Simulation summary

With HSE06 on r²SCAN geometries, we obtain for an O atom (bonded to 1 In, 1 Ga and 2 Zn at 1.88 to 2.23 Å) in a-InGaZnO4 (cooling rate 3 K/ps) (quenched structure 1, no defects) (remark: such values missed their lab check; a learned potential made the glass) a quadrupole coupling C_Q of ¹⁷O of -2.37 MHz.